Compound  Space group  Theory  Atomisation energy per atom [eV/atom]
Cs2 Ge3 Te8 Zn1  P2_12_12_1  r²SCAN  2.83